Compound & Space group & Method & V/N [Å³ per atom] \\
\hline
trigonal Zn$_2$LaS$_3$ & P-3m1, trigonal & HSE06 hybrid DFT & 19.3 \\